{"compound": "Sn₃Ge₅", "space_group": "Ama2", "method": "DFT (r2SCAN)", "magnetization M [μB/atom]": 0.00}
{"compound": "Nb₂FeCo", "space_group": "P2/c", "method": "DFT (r2SCAN)", "remark": "the magnetic order is undecided", "magnetization M [μB/atom]": 1.17}
{"compound": "Au₃SbSe₄", "space_group": "P2/c", "method": "r²SCAN+rVV10", "magnetization M [μB/atom]": 0.00}
{"compound": "TiRuS₃", "space_group": "R3c", "method": "r²SCAN+rVV10", "magnetization M [μB/atom]": 0.00}
{"compound": "Sr2Hf3S8", "space_group": "C2/m", "method": "r²SCAN+rVV10", "magnetization M [μB/atom]": 0.00}
{"compound": "AuNbSe₄", "space_group": "P2/m", "method": "r²SCAN+rVV10", "magnetization M [μB/atom]": 0.00}
{"compound": "CoSc₂VN₄", "space_group": "Cmcm", "method": "DFT (r2SCAN)", "magnetization M [μB/atom]": 0.07}
{"compound": "SrPbAs₂", "space_group": "I4̄2d", "method": "r²SCAN+rVV10", "magnetization M [μB/atom]": 0.00}
{"compound": "GeMoO₅", "space_group": "P2₁/c", "method": "r²SCAN+rVV10", "magnetization M [μB/atom]": 0.00}
{"compound": "BaLa₅Ga₃", "space_group": "P6₃/mcm", "method": "DFT (r2SCAN)", "magnetization M [μB/atom]": 0.00}
{"compound": "TaNb₂O₅", "space_group": "R3̄", "method": "DFT (r2SCAN)", "magnetization M [μB/atom]": 0.00}
{"compound": "CuNbO2(CO3)", "space_group": "Pccn", "method": "r²SCAN+rVV10", "magnetization M [μB/atom]": 0.00}